Crystal  System  Method  Remark  Thermodynamic transition level ε(0/-1) relative to the valence band maximum of amorphous Si3N4 [eV]  E_CBM(a-Si3N4) − ε(0/-1) [eV]  Thermodynamic transition level ε(0/-1) relative to the valence band maximum of amorphous SiO2 [eV]  E_CBM(a-SiO2) − ε(0/-1) [eV]
an O vacancy near the interface of SiO2 on Si3N4  4.1 Å into the amorphous SiO2 from interface 2, at a site bonded to 2 Si  HSE06  one site in one model; a metastable level; not converged with the cell's size; this method missed its lab check  1.87  2.57  4.23  3.24